Calculated properties

formula, space group, system, functional, longest Hf bond length in the first coordination shell [angstrom], mean transverse strain ε_trans [%]
HfTiAu2, C2/m, +1.2% uniaxial strain along [100], DFT-r2SCAN, 3.820, -0.390